r²SCAN gives cubic Cu3SbF12 [Im-3m] an abs(m_spin) on Cu (SOC) of 0.87 μ_B.
r²SCAN gives monoclinic CmB4O8 [C2/c] an abs(ms) on Cm (SOC) of 5.97 μ_B and a net spin magnetisation including spin-orbit coupling of 5.83 μB per formula unit.
r2SCAN+U gives tetragonal KTlCu2F6 [I422] an abs(m_spin) on Cu (SOC) of 0.78 μ_B.
r²SCAN predicts that tetragonal CoIr [P4/mmm] has an abs(m_spin) on Co (SOC) of 1.96 μ_B.
r2SCAN+rVV10 predicts that Pt(SO4)2 [P21/c] has an abs(m_spin) on Pt (SOC) of 0.18 μ_B and a net spin magnetisation including spin-orbit coupling of 0.92 μB per formula unit.
r2SCAN+rVV10 gives triclinic Sc12Os3Br16 [P-1] an abs(m_spin) on Sc (SOC) of 0.15 μ_B and a net spin magnetisation including spin-orbit coupling of 3.72 μB per formula unit.
r²SCAN predicts that YGaNpO6 [P-31c] has an abs(m_spin) on Np (SOC) of 0.95 μ_B and a net spin magnetisation including spin-orbit coupling of 0.95 μB per formula unit.
r²SCAN gives monoclinic AgHg(CO3)2 [C2/c] an abs(m_spin) on Ag (SOC) of 0.32 μ_B.
r²SCAN gives tetragonal Y5Co2Bi [I4/mcm] an abs(m_spin) on Co (SOC) of 1.27 μ_B.
r²SCAN predicts that HfNbO4 [I41md] has an abs(m_spin) on Nb (SOC) of 0.45 μ_B.
r²SCAN gives CeNiSn3 [Cmmm] an abs(m_spin) on Ce (SOC) of 1.02 μ_B.
r²SCAN predicts that orthorhombic YCo6Sn6 [Immm] has an abs(m_spin) on Co (SOC) of 1.43 μ_B.
r²SCAN predicts that tetragonal Pd2Pt9Ag [P4/mmm] has an abs(m_spin) on Pd (SOC) of 0.00 μ_B, an abs(m_spin) on Pt (SOC) of 0.00 μ_B and a net spin magnetisation including spin-orbit coupling of 0.00 μB per formula unit.
r²SCAN gives Y4US7 [Cm] an abs(m_spin) on U (SOC) of 2.29 μ_B.
r2SCAN+rVV10 gives tetragonal TiVBi [I4/mmm] an abs(m_spin) on Ti (SOC) of 0.48 μ_B and an abs(m_spin) on V (SOC) of 1.48 μ_B.
r²SCAN gives hexagonal Sc6FeSn2 [P-62m] an abs(m_spin) on Sc (SOC) of 0.33 μ_B, an abs(m_spin) on Fe (SOC) of 2.55 μ_B and a net spin magnetisation including spin-orbit coupling of 1.16 μB per formula unit.
r2SCAN+U gives monoclinic Ba3CuPtO6 [C2/c] an abs(m_spin) on Cu (SOC) of 0.64 μ_B.
r2SCAN+U gives rhombohedral YBiFe2O6 [R3] an abs(m_spin) on Fe (SOC) of 3.90 μ_B.
r²SCAN gives monoclinic KCoIrS3 [P2_1/m] an abs(m_spin) on Co (SOC) of 2.09 μ_B.
r²SCAN gives hexagonal Sc6MgTe2 [P-62m] an abs(m_spin) on Sc (SOC) of 0.15 μ_B and a net spin magnetisation including spin-orbit coupling of 1.59 μB per formula unit.
r2SCAN+U gives monoclinic KSr2PuO6 [P2_1/c] an abs(m_spin) on Pu (SOC) of 1.13 μ_B and a net spin magnetisation including spin-orbit coupling of 0.97 μB per formula unit.
r²SCAN gives cubic PuAl3 [Pm-3m] an abs(m_spin) on Pu (SOC) of 4.66 μ_B.
r2SCAN+U gives cubic Cs2PuCl6 [Fm-3m] an abs(m_spin) on Pu (SOC) of 3.67 μ_B and a net spin magnetisation including spin-orbit coupling of 3.85 μB per formula unit.
r²SCAN gives tetragonal CoPt9Ga2 [P4/mmm] an abs(m_spin) on Co (SOC) of 2.40 μ_B and a net spin magnetisation including spin-orbit coupling of 3.42 μB per formula unit.